Calculated properties

ωB97M-V//ωB97X-D3(BJ) predicts that the reaction GaS⁺(g) → Ga⁺(g) + S(g) (remark: not checked against measurements) has a dissociation energy at 0 K of 0.58 eV. LDA gives a parallel-aligned MoS₂ bilayer undergoing in-plane interlayer translation from AbA BcB to AbA CaC registry (4 GPa out-of-plane compression, bottom-to-top site notation, anions capitalized) (remark: not checked against measurements) an energy of a shear domain wall (Frenkel-Kontorova model) of 1.675 eV/nm, an energy of a tensile domain wall (Frenkel-Kontorova model) of 2.696 eV/nm and a width of a tensile domain wall (Frenkel-Kontorova model) of 3.67 nm. CCSD(T)//ωB97X-D3(BJ) predicts that the ionizing electron–MgBr(NH₂) collision in the gas phase that yields the MgBr cation, a neutral NH₂ fragment and 2 free electrons (remark: not checked against measurements) has a thermochemical threshold energy at 0 K of 11.18 eV. binary-encounter-Bethe (BEB) theory on Hartree-Fock orbitals with an ωB97M-V threshold predicts that gaseous Ta(NMe2)2 (name: bis(dimethylamido)tantalum) (remark: not checked against measurements; Hartree-Fock's electronic state may differ from DFT's) has an electron-impact ionization rate coefficient (Maxwellian electrons, kT = 2 eV) of 2.3e-15 m³/s, an electron-impact ionization rate coefficient (Maxwellian electrons, kT = 3 eV) of 1e-14 m³/s, an electron-impact ionization rate coefficient (Maxwellian electrons, kT = 5 eV) of 4.4e-14 m³/s and an electron-impact ionization rate coefficient (Maxwellian electrons, kT = 10 eV) of 1.7e-13 m³/s. r2SCAN with spin–orbit coupling + Boltzmann transport with a constant mean free path gives ZrPtGa (space group P-62m) (r2SCAN structure) (remark: the same calculation in r2SCAN missed its lab check; so anisotropic that a polycrystal's value can lie far from the mean; numerically unsure, as it hardly conducts in one direction) an ordinary weak-field Hall coefficient at 295 K (negative if electron-like) (field along a) of 0.134 ×10⁻¹⁰ m³/C, an ordinary weak-field Hall coefficient at 295 K (negative if electron-like) (field along c) of -12.3 ×10⁻¹⁰ m³/C and an ordinary weak-field Hall coefficient at 295 K (negative if electron-like) (averaged over directions) of -3.99 ×10⁻¹⁰ m³/C. ωB97M-V//ωB97X-D3(BJ) predicts that the gas-phase ion-pair formation e⁻ + TiMe4 → TiMe3⁺ + CH3⁻ + e⁻ (remark: not checked against measurements) has a thermochemical threshold energy at 0 K of 9.54 eV. B2GP-PLYP-D3(BJ)//ωB97X-D3(BJ) gives gaseous TiF4(PH3) (name: tetrafluoro(phosphine)titanium) (remark: not checked against measurements) a vertical ionization energy of 11.29 eV, an adiabatic ionization energy (the cation is in loosely held pieces) of 9.59 eV, a vertical electron affinity of 0.46 eV, an adiabatic electron affinity (the anion is in loosely held pieces) of 1.53 eV and an anion vertical detachment energy (the anion is in loosely held pieces) of 2.76 eV. r2SCAN+rVV10 predicts that a Si dangling bond (backed by three Si, a model of the Pb1 centre) near the interface of Si(001)/Si₄O₅N₂ system (1.0 Å into the Si from interface 2, total charge 0, reaction: among the atoms of Si-F + H2O, a step that breaks Si-F and Si-O and forms Si-O and Si-F) (remark: one path at one site in one model; a more direct path may be much lower; not checked against measurements) has a forward barrier of 2.46 eV and a reverse barrier of 1.66 eV. rev-vdW-DF2//r2SCAN+rVV10 gives the reaction O-SiMe3* + O → O-SiMe2(CH2)* + OH (hydrogen abstraction by a radical; following O-H* + SiMe3(NMe2) → O-SiMe3* + HNMe2; the grafted Si is bonded to one O of the surface) on hydroxylated (101) surface of α-cristobalite SiO₂, 4.9 OH nm⁻², all single silanols (lateral cell area of 1.63 nm²) (remark: not checked against measurements; its electronic state is in doubt) a reverse barrier (from the adsorbed products) of 0.19 eV and an overall barrier (largest rise from any state to a later one, desorption included) of 0.18 eV. RPBE//r2SCAN+rVV10 gives the reaction Zn* + 2 CF3COOH(g) → Zn vacancy holding 2 H + Zn(CF3COO)2(g) at a top Zn atom (originally bonded to 3 O) on unmodified (10-10) surface of B4-type (wurtzite) ZnO (A = 1.34 nm² per surface cell) (remark: r2SCAN+rVV10 missed its lab check on which materials etch) an overall reaction energy per atom removed of -0.54 eV. PBE0-D3(BJ) gives the gas-phase reaction MoOBr2 → MoBr2 + O (remark: not checked against measurements) a reaction enthalpy at 298 K of 624.4 kJ/mol and a reaction entropy at 298 K and 1 bar of 139 J/(mol K). r²SCAN gives the (110) surface of PtAl₂ in the fluorite structure after adsorption of one O atom per simulation cell (periodic surface cell of 148 Å²) a mean Al-O bond length between added atoms and the substrate of 1.72 Å.